First-principles data

When a defect pair of a phosphorus-on-nitrogen substitution and a lithium-on-gallium substitution in wurtzite GaN in No. 186 (charge +1, spin 1/2, about C1 symmetry, nucleus: Ga with 4 N at 1.92 to 2.00 Å, 3.03 Å from the atom with the most spin) is calculated with hybrid DFT (HSE06) (remark: this charge is never the stable one), the quadrupole coupling eQVzz/h of ⁶⁹Ga is 21.4 MHz, the field-gradient asymmetry η is 0.37, the net spin on the atom (in its Voronoi cell) is 0.002 electrons, the net s spin on the atom (in its PAW sphere) is 0.001 electrons, the net p spin on the atom (in its PAW sphere) is 0.001 electrons and the net d spin on the atom (in its PAW sphere) is 0.001 electrons.